Simulation summary

initially bare Si(100), with buckled dimers (p(2×2)), after adding 10.2 Cl per nm², one impact of a neutral 15 eV Ar atom, incident along the normal, aimed at a point 0.1 Å from the middle of the widest gap between the top atoms, on a line that passes 0.29 Å from Cl 1.1 Å below the top and 0.60 Å from Si 3.0 Å below the top, slab at 0 K, at the moment of the greatest force on the projectile
functional: r2SCAN+rVV10 on r2SCAN geometries
remark: not checked against measurements; one trajectory, not a mean
E_pot relative to the resting slab plus the isolated projectile: 8.06 eV